Calculated properties

PBE0-D3(BJ)/SMD//B3LYP-D4 with no outer waters and a literature proton hydration energy run on aqueous half-reaction [Ru(NH3)4(H2O)2]³⁺ + e⁻ ⇌ [Ru(NH3)4(H2O)2]²⁺ (remark: the same calculation in ωB97M-V/SMD missed its lab check; the method's mean absolute error on like measurements is 0.38 V) finished: standard reduction potential vs SHE = 0.30 V
DD-RSH-CAM run on monoclinic hafnium oxide [P2_1/c, monoclinic], Ir substituting for Hf (Ir_Hf) (remark: spin-orbit coupling matters here, and is left out; less sure for a partly filled d or f shell; the carriers may be the host's own; a charge may not be stable) finished: transition level above valence band (+3/+2) = 0.54 eV, transition level below conduction band (+3/+2) = 6.25 eV
r2SCAN+rVV10 run on TiN(111), with a full layer of O in the places of the next N, and H on one O in three, reaction Mo(CO)6 → Mo(CO)5* + CO, 0.93 nm² cell (remark: the saddle may be that of another motion) finished: Mo-O distance at the transition state (a bond that the reaction forms) = 3.80 Å, Mo-C distance at the transition state (a bond that the reaction breaks) = 3.42 Å, lower bound on the transition state's imaginary frequency = 38 cm-1, zero-point correction to the transition-state energy (relative to the separated reactants) = -0.02 eV
r2SCAN+rVV10//rev-vdW-DF2 run on Co(iPr-dad)2 adsorbed on Al/Co-terminated CoAl(110), iPr-dad: 1,4-diisopropyl-1,4-diazabutadiene (remark: the same calculation in rev-vdW-DF2 missed its lab check on binding energies; the energy of spin polarization is rev-vdW-DF2's; the slab's lower magnetic state isn't used) finished: harmonic free energy of adsorption at 10 Pa (200 °C) = -0.25 eV, harmonic free energy of adsorption at 10 Pa (300 °C) = 0.14 eV, harmonic free energy of adsorption at 10 Pa (400 °C) = 0.53 eV
r2SCAN+rVV10//rev-vdW-DF2 run on adsorbed BCl on Mo(111) (remark: the same calculation in rev-vdW-DF2 missed its lab check; some starts fell apart, so it may be short-lived) finished: formation energy (against BH3(g), HCl(g) and H2(g)) = -2.73 eV
HSE06 on r2SCAN geometries run on amorphous indium gallium zinc oxide with an atomic ratio of In:Ga:Zn = 10:1:1, O atom (bonded to 2 In, 1 Ga and 1 Zn; 2.48 Å from the defect) at interstitial H (charge -1; as a hydroxyl; nearest metals In at 2.6 Å, Ga at 2.7 Å, In at 2.7 Å, In at 2.7 Å and In at 2.8 Å) (remark: such values missed their lab check; a learned potential made the glass; it may ionize in a larger cell; metals trap two of the electrons, and in HSE06 such forms are almost never as stable as charge +1) finished: quadrupole coupling C_Q of ¹⁷O = -2.58 MHz
DFT-r2SCAN run on B_i in amorphous W2N, relaxed from the largest voids, mean over sites (remark: a learned potential made the glass) finished: Bader charge of B (at rest) = 0.09 e, Bader volume of B (at rest) = 7.8 Å³, magnetic moment of B (at rest) = 0.0 μB, distance from B to its nearest atom (at rest) = 1.68 Å
PBE0-D3(BJ)//ωB97X-D3(BJ) run on gas-phase dissociative electron attachment e⁻ + GaEt3 → GaEt2 + C2H5⁻ (remark: not checked against measurements) finished: thermochemical threshold energy at 0 K = 3.24 eV
r2SCAN+rVV10 run on (01-12) surface of α-AlF3 at its hexacoordinate site, ligand transfer F* + Zn(CH3)2 → CH3* + ZnF(CH3), which hands CH3 to a top Al atom (originally bonded to 6 F), 1.92 nm² cell (remark: the saddle may be that of another motion) finished: zero-point correction to the activation barrier (from the adsorbed state) = -0.05 eV, zero-point correction to the transition-state energy (relative to the separated reactants) = 0.02 eV
optB88-vdW//r2SCAN+rVV10 run on amorphous Si3N4 surface with 4.3 NH2 nm⁻² and 4.3 NH nm⁻², dicarbonyl(cyclopentadienyl)(ethyl)ruthenium adsorbed, 1.16 nm² cell (remark: not checked against measurements; one patch of a glass that a learned potential made; the slab has a lower form) finished: molecular adsorption energy (negative if bound) = -0.93 eV
rev-vdW-DF2//r2SCAN+rVV10 run on amorphous SiO2 surface bearing 4.1 OH groups per nm², reaction WF6 → WF5* + F* at a full inhibitor layer of bis(dimethylamino)dimethylsilane (bound by SiMe2(NMe2)2 + H* → SiC4H12N* + C2H7N; 2.1 per nm²), 1.45 nm² cell (remark: not checked against measurements; a product has no bond to the surface, and might desorb; a surface atom is drawn up, over an unknown barrier; one patch of a glass that a learned potential made; the slab has a lower form) finished: reaction energy (from the separated reactants to the adsorbed products) = -0.55 eV
r2SCAN-D4/SMD//B3LYP-D4 with no outer waters run on the aqueous equilibrium [Ti(OH)4(H2O)2] + C4H4O4 ⇌ [TiO(C4H2O4)(H2O)3] + 2 H2O, ligand, in any protonation state: maleate (remark: not checked against measurements, and ωB97M-V/SMD's mean absolute error on binding constants is 8.1 log units) finished: log10 of the equilibrium constant at 25 °C = 5.5
DFT-PBEsol run on clean (2 × 1) Si(001) surface, band of the Si-H stretch of SiH bonded to C and two Si (one mode per cell) at the reacting site after the step Si2H6(g) → Si2H5* + H* (at the two atoms of one dimer (bare Si and bare C)), 2.4 nm² cell (remark: not checked against measurements; the product may have lower forms) finished: infrared intensity (per cell, field normal to the surface) = 6.1 km/mol
RPBE//rev-vdW-DF2 run on CH3OH/Ru(0001) with 1.9 EtCp nm⁻² preadsorbed, 1.59 nm² cell (remark: the same calculation in rev-vdW-DF2 missed its lab check on clean surfaces) finished: adsorption energy (negative if bound) = 0.02 eV
ωB97M-V//ωB97X-D3(BJ) run on gaseous AlCl3, name: aluminium trichloride finished: vertical ionization energy = 11.89 eV, adiabatic ionization energy = 11.39 eV
r2SCAN on r2SCAN+rVV10 geometries run on bare amorphous InGaZnO4, C atom (bonded to 3 H and C; one of 2 alike) of intact adsorbed ZnEt2, coverage 0.86 per nm² (remark: one small patch, and a learned potential made the glass; at best metastable, as a reacted form is lower) finished: Bader charge of C (ground state) = -0.03 e, Bader charge of C (with the core hole, counting its charge) = -1.12 e, adsorbate's gain of Bader electrons with the core hole (which overstates the charge transfer) = 0.10
transition-state theory on r2SCAN+rVV10 (no better than guessing on published processes) run on bare Si(100), with buckled dimers (p(2×2)) versus dried amorphous SiO2, with strained, exposed Si and 1.4 free OH per nm², initial uptake of PCl3 with no inhibitor, precursor at 10 Pa (remark: this method missed its lab check on sticking probabilities; first steps on ideal surfaces, not a film's selectivity; one patch of a glass that a learned potential made; the limits are for a further step that takes 1 s or no time; the slab has a lower form; this approach missed its lab check on selectivity; uptake on bare Si may be too high) finished: lower limit of log10 of the uptake rate on bare Si over that on dried SiO2 (400 °C) = 4.2, lower limit of log10 of the uptake rate on bare Si over that on dried SiO2 (500 °C) = 4.2, lower limit of log10 of the uptake rate on bare Si over that on dried SiO2 (600 °C) = 4.2, upper limit of log10 of the uptake rate on bare Si over that on dried SiO2 (400 °C) = 5.8, upper limit of log10 of the uptake rate on bare Si over that on dried SiO2 (500 °C) = 7.3, upper limit of log10 of the uptake rate on bare Si over that on dried SiO2 (600 °C) = 8.4
HSE06 on r2SCAN geometries run on amorphous In-Ga-Zn oxide (In:Ga:Zn = 2:1:1), O atom (bonded to 1 In, 1 Ga and 1 Zn at 1.82 to 2.10 Å), defect-free, quenched sample 5 (remark: such values missed their lab check; a learned potential made the glass) finished: quadrupole coupling C_Q of ¹⁷O = 3.87 MHz
r2SCAN-D4//ωB97X-D3(BJ) run on gaseous WBr3, name: tungsten tribromide (remark: not checked against measurements; a ground state's spin is unsure) finished: adiabatic ionization energy = 7.79 eV
DFT-PBEsol run on CuAl2-type In2Ag (remark: not checked against measurements) finished: ballistic conductance per area (across the (001) plane) = 0.822 ×10¹⁵ S/m², ballistic conductance per area (across the (100) plane) = 0.821 ×10¹⁵ S/m², ballistic conductance per area (across the (110) plane) = 0.757 ×10¹⁵ S/m², ballistic conductance per area (across the (101) plane) = 0.790 ×10¹⁵ S/m², ballistic conductance per area (across the (111) plane) = 0.807 ×10¹⁵ S/m², ballistic conductance per area (mean over all planes) = 0.802 ×10¹⁵ S/m²
r2SCAN ΔSCF on r2SCAN+rVV10 geometries run on bare bixbyite In2O3(111), surface In atom (bonded to 5 O, and to Cl of the adsorbate; 1.2 Å below the adsorbate-free surface's top heavy atom) beside the adsorbed product of the step MoO2Cl2 → MoO2Cl* + Cl*, coverage 0.56 per nm² (remark: its lab check passed, but had no case like this; its calibration, in a metal, may not carry over; the product may have lower forms) finished: core-level In 3d5/2 binding energy (from the vacuum level of the adsorbate-free surface, calibrated to one measured line) = 449.72 eV
PBE0-D3(BJ) run on gas-phase reaction Se(OiPr)2 + H2O → Se(OH)(OiPr) + iPrOH (remark: not checked against measurements; the barrier from the reactants' complex may be much higher) finished: activation enthalpy at 298 K (one step, from separated reactants) = 111.7 kJ/mol, activation entropy at 298 K and 1 bar (one step, from separated reactants) = -151 J/(mol K)
DFT-HSE06 run on 3C-silicon carbide [F-43m, cubic], W substituting for Si (W_Si), in its lowest form at each charge (remark: not checked against measurements) finished: relaxation volume (charge +1, Fermi level at the valence band top) = 6.5 Å³, relaxation volume (charge +1, Fermi level at the conduction band bottom) = 6.1 Å³, slope of the formation energy with tensile biaxial strain in the (001) plane (charge +1, Fermi level at the valence band top, minimum over orientations) = -145 meV/%, slope of the formation energy with tensile biaxial strain in the (001) plane (charge +1, Fermi level at the valence band top, maximum over orientations) = -85 meV/%, slope of the formation energy with tensile strain under uniaxial stress along [110] (charge +1, Fermi level at the valence band top, minimum over orientations) = -77 meV/%, slope of the formation energy with tensile strain under uniaxial stress along [110] (charge +1, Fermi level at the valence band top, maximum over orientations) = -45 meV/%
B3LYP-D4/C-PCM run on first intermediate in the aqueous cleavage of the Ta-O bond of TaO(OH)2-OTaO(OH)2 (a cluster model of Ta2O5) by NH2OH (by its O), 3 further explicit waters, etchant at 1 mol/L, a path on which the metal first binds the new group; at this point: with the bond whole and a new group other than water on the metal finished: Ta-O distance (bond to the leaving group) = 1.924 Å